| crystal | system | method | remark | result |
|---|---|---|---|---|
| Mo(CH3NCH2)(a) → Mo(a) + CH3NCH2(a) on the (110) face of molybdenum | - | rev-vdW-DF2 | this method puts whole depositions too far uphill | reaction energy (each species adsorbed separately) -0.16 eV |
| bare (0001) face of ruthenium | reaction Ru(chd)(CO)3 → C9H7O3Ru* + H* (by C-H scission; Ru(chd)(CO)3 = tricarbonyl(1,3-cyclohexadiene)ruthenium) at a full inhibitor layer of butanal (bound by butanal → C4H7O* + ½ H2; 3.8 per nm²), A = 1.57 nm² per cell | rev-vdW-DF2//r2SCAN+rVV10 | not checked against measurements; a product has no bond to the surface, and might desorb; the inhibitors move aside, over an unknown barrier | reaction energy (from the separated reactants to the adsorbed products) 0.43 eV |